{"compound": "perovskite strontium stannate", "space_group": "Pnma", "system": "Na dopant on a Sr site (Na_{Sr}), 1 in 8", "method": "MACE-MPA-0 (machine-learned potential)", "substitution energy [eV]": 3.95}
{"compound": "In2Ga5P6As", "space_group": "P1", "system": "neutral Ga vacancy (site 1 of 5), 42-atom cell", "method": "GGA-PBEsol", "remark": "doubtful", "computed width of the largest electronic gap close to EF [eV]": 0.983}
{"compound": "HgZn5S5Se", "space_group": "P3m1", "system": "Cl dopant on a S site (Cl_{S}) (site 5 of 5), 1 in 20", "method": "r²SCAN", "remark": "doubtful", "substitution energy [eV]": 1.42}
{"compound": "NiAs-type AlP", "space_group": "P63/mmc", "system": "(10-10) surface, 12.4 Å film", "expt.": "bulk AlP (zincblende, F-43m): band gap = 2.43 eV (300 K, indirect)", "method": "r2SCAN+rVV10", "computed band-gap energy [eV]": 0.00}
{"compound": "Ga5Al3P3As5", "space_group": "P3m1", "system": "In dopant on a Ga site (In_{Ga}) (site 1 of 5), 1 in 15", "method": "r²SCAN", "substitution energy [eV]": 0.18}
{"compound": "(10-11) RhPt4 surface", "space_group": "R-3m", "system": "7.1 Å film", "method": "r²SCAN", "DOS near EF (about ±0.2 eV) [states/eV per atom]": 1.550}
{"compound": "Y2CF2", "space_group": "P-3m1", "system": "(11-20) surface, 9.1 Å film", "method": "WC", "CBM depth below vacuum [eV]": 1.66}
{"compound": "GaAl2PSb2", "space_group": "Cm", "system": "neutral missing Sb atom (v_{Sb}), 30-atom cell", "method": "r2SCAN+rVV10", "remark": "doubtful", "computed width of the largest electronic gap close to EF [eV]": 0.495, "computed occupied-unoccupied gap [eV]": 0.000}
{"compound": "(010) TiMo2NbC4 surface", "space_group": "C2/m", "system": "7.7 Å film", "method": "WC", "vacuum work function [eV]": 3.90}
{"compound": "CoPtNiAl", "space_group": "R3m", "method": "GGA-PBEsol", "E_form [eV per atom]": -0.18}
{"compound": "Pb2SnSeTe2", "space_group": "P3m1", "method": "HSE", "E_form [eV per atom]": -0.44}
{"compound": "Tl2PbZrS4", "space_group": "C2/c", "system": "neutral H interstitial (H_{i}), 32-atom cell, from the pure elements", "method": "optB88-vdW", "remark": "doubtful: it includes the strain energy of another functional's geometry", "E_form [eV]": 1.70}
{"compound": "(100) Ba3Pd7In2 surface", "space_group": "C2/m", "system": "9.4 Å film", "method": "r²SCAN", "DOS near EF (about ±0.2 eV) [states/eV per atom]": 0.454}
{"compound": "(010) Zr2Ti3Si4 surface", "space_group": "P2_1/c", "system": "10.2 Å film", "method": "TM", "computed band-gap energy [eV]": 0.00}
{"compound": "(010) MgCdZnSe3 surface", "space_group": "Imm2", "system": "6.2 Å film", "method": "HISS", "CBM depth below vacuum [eV]": 3.40}
{"compound": "Zn2ZrF8", "space_group": "C2/m", "method": "HSE", "computed band-gap energy [eV]": 7.02}